DFT results

Q: What does HSE06 ΔSCF on r²SCAN+rVV10 geometries give for a surface Ge atom (bonded to Cl and 3 Ge; 2.0 Å below the surface's top heavy atom; one of 8 alike) of Ge(100)-(2×1):Cl with Cl–Ge–Ge–Cl dimers (remark: a 3p hole stands in for the 3d one)?
A: The Ge 3d5/2 core-electron binding energy (CEBE) relative to vacuum after calibration to a single measured line is 35.89 eV and the Ge 3d5/2 binding energy shift relative to the substrate peak is 0.53 eV.